First-principles data

Formula & Symmetry & Case & Functional & Remark & Result \\
\hline
HfMoN2 & No. 187 & (11-20) surface, film 8.8 angstroms in thickness & GGA-PBE & - & D(E) averaged from about 0.2 eV below to about 0.2 eV above E_F 0.432 states/eV per atom \\
ordered Sn0.25Si0.25Ge0.5 & No. 160 & - & WC & doubtful & D(E) averaged from about 0.2 eV below to about 0.2 eV above E_F 0.042 states/eV per atom \\
Nb2C & - & (10-10) thin film, approximately 8 Å thick, with W on the outermost Nb sites & rSCAN & - & D(E) averaged from about 0.2 eV below to about 0.2 eV above E_F 0.660 states/eV per atom \\
hexagonal Ag2O & No. 164 & (11-20) surface, film 7.7 angstroms in thickness & LDA (VWN) & - & D(E) averaged from about 0.2 eV below to about 0.2 eV above E_F 0.842 states/eV per atom \\
rock-salt TiN & - & (1 1 0) surface, film 4.5 angstroms in thickness & GGA-PBE & - & D(E) averaged from about 0.2 eV below to about 0.2 eV above E_F 0.568 states/eV per atom \\
MoRu & No. 221 & (1 1 0) surface, film 11.0 angstroms in thickness & r2SCAN+D3(BJ)-ATM & doubtful: the cells may differ in a second way, such as a distortion that only some of them made, so their differences needn't come from the stated change & D(E) averaged from about 0.2 eV below to about 0.2 eV above E_F 0.936 states/eV per atom \\
TaNbAl6 & C2/m & - & optB88-vdW & - & D(E) averaged from about 0.2 eV below to about 0.2 eV above E_F 0.137 states/eV per atom \\
CoNiSi2 & No. 26 & (0 1 0) surface, film 11.5 angstroms in thickness & GGA-PBE & - & D(E) averaged from about 0.2 eV below to about 0.2 eV above E_F 0.494 states/eV per atom \\
PbGe & F-43m & (110) surface, 11.4 Å film & GGA-PBE & doubtful & D(E) averaged from about 0.2 eV below to about 0.2 eV above E_F 0.245 states/eV per atom \\
HfOs2 Laves phase & - & (10-10) surface, film 4.5 angstroms in thickness & r²SCAN & - & D(E) averaged from about 0.2 eV below to about 0.2 eV above E_F 0.995 states/eV per atom \\
MgZr2TiBi2 & No. 71 & (1 0 0) surface, film 6.3 angstroms in thickness & DFT-LDA & doubtful: the cell's symmetry or starting geometry may have kept it from a lower structure & D(E) averaged from about 0.2 eV below to about 0.2 eV above E_F 0.975 states/eV per atom \\
bcc Mo & - & - & PW91 & - & D(E) averaged from about 0.2 eV below to about 0.2 eV above E_F 0.635 states/eV per atom; average Fermi velocity 7.851 10⁵ m/s \\
Cu2Sb & - & (001) film, about 12 Å thick, with Pb for the outermost Sb & PW91 & - & D(E) averaged from about 0.2 eV below to about 0.2 eV above E_F 0.406 states/eV per atom \\
VSi & Amm2 & (010) surface, 9.0 Å film & GGA-PBE & - & D(E) averaged from about 0.2 eV below to about 0.2 eV above E_F 0.642 states/eV per atom \\
CoNiAs2 & No. 164 & (11-20) surface, film 7.2 angstroms in thickness & GGA-PBE & - & D(E) averaged from about 0.2 eV below to about 0.2 eV above E_F 0.613 states/eV per atom \\
MoN & P63/mmc & (11-20) surface, 5.7 Å film & GGA-PBEsol & - & D(E) averaged from about 0.2 eV below to about 0.2 eV above E_F 0.578 states/eV per atom \\
AuCu2 & No. 164 & (11-20) surface, film 7.0 angstroms in thickness & GGA-PBE & doubtful & D(E) averaged from about 0.2 eV below to about 0.2 eV above E_F 0.288 states/eV per atom \\
Ru2NiCu & No. 166 & - & GGA-PBEsol & - & D(E) averaged from about 0.2 eV below to about 0.2 eV above E_F 1.233 states/eV per atom; average Fermi velocity 3.259 10⁵ m/s \\
hcp In & - & (0001) surface, film 15.8 angstroms in thickness & r²SCAN & - & D(E) averaged from about 0.2 eV below to about 0.2 eV above E_F 0.466 states/eV per atom \\
TaC & - & (001) thin film, approximately 11 Å thick, with Zr on the outermost Ta sites & GGA-PBEsol & - & D(E) averaged from about 0.2 eV below to about 0.2 eV above E_F 0.334 states/eV per atom \\
PdCuSn2 & Pnnm & (010) surface, 7.0 Å film & RPBE & doubtful & D(E) averaged from about 0.2 eV below to about 0.2 eV above E_F 0.435 states/eV per atom \\
CoTe2 & No. 58 & (0 1 0) surface, film 18.6 angstroms in thickness & r²SCAN & - & D(E) averaged from about 0.2 eV below to about 0.2 eV above E_F 0.556 states/eV per atom \\
Nb2AlC MAX phase & P63/mmc & (10-10) surface, 13.4 Å film & GGA-PBEsol & - & D(E) averaged from about 0.2 eV below to about 0.2 eV above E_F 0.530 states/eV per atom \\
AuGaAl & - & (110) thin film, ~11 Å thick & WC & - & D(E) averaged from about 0.2 eV below to about 0.2 eV above E_F 0.310 states/eV per atom \\
PtNiSi2 & No. 31 & (1 0 0) surface, film 7.0 angstroms in thickness & DFT-LDA & - & D(E) averaged from about 0.2 eV below to about 0.2 eV above E_F 0.423 states/eV per atom \\
TiSnS4 & Cm & sheet, 3 layers & PBE+D3(BJ) & doubtful & D(E) averaged from about 0.2 eV below to about 0.2 eV above E_F 0.147 states/eV per atom \\
CoAg & - & (11-20) thin film, approximately 8 Å thick, with Al on the outermost Ag sites & GGA-PBEsol & - & D(E) averaged from about 0.2 eV below to about 0.2 eV above E_F 0.806 states/eV per atom; spin polarization near the Fermi level -63.68 %; max. atomic spin moment m_s 1.771 μB \\
MoTe2 & No. 11 & 2D slab, 1L & DFT-LDA & - & D(E) averaged from about 0.2 eV below to about 0.2 eV above E_F 0.260 states/eV per atom \\
WVO4 & No. 65 & (0 1 0) surface, film 6.9 angstroms in thickness & GGA-PBE & - & D(E) averaged from about 0.2 eV below to about 0.2 eV above E_F 0.520 states/eV per atom; spin polarization near the Fermi level 32.07 %; max. atomic spin moment m_s 1.312 μB \\
W3Ge2Si4 & - & (100) film, about 12 Å thick ({112} on the underlying tetragonal axes), with V for the outermost Si & GGA-PBE & - & D(E) averaged from about 0.2 eV below to about 0.2 eV above E_F 0.468 states/eV per atom \\
SiAl2 & No. 164 & (10-10) surface, film 12.3 angstroms in thickness & LDA (VWN) & - & D(E) averaged from about 0.2 eV below to about 0.2 eV above E_F 0.479 states/eV per atom \\
B2 MgAu & - & (1 1 0) surface, film 11.5 angstroms in thickness & GGA-PBEsol & - & D(E) averaged from about 0.2 eV below to about 0.2 eV above E_F 0.349 states/eV per atom \\